## SnZnS2, nanosheet, 2L, parallel orientation, S eclipsing S
HISS results
density of states within about 0.2 eV of the Fermi energy: 0.188 states/eV per atom